With HSE, we obtain for a lead substitutional on hafnium (PbHf) in monoclinic hafnium(IV) oxide in No. 14 (charge -1, spin 1/2, about C1 symmetry, nucleus: Hf with 7 O at 1.99 to 2.25 Å, 3.93 Å from the atom with the most spin) (remark: this charge is never the stable one; the isotropic part lacks core polarization) an isotropic hyperfine coupling constant of ¹⁷⁷Hf of 6.02 MHz and a ¹⁷⁷Hf anisotropic hyperfine parameter b (A∥ = a + 2b) of 0.85 MHz.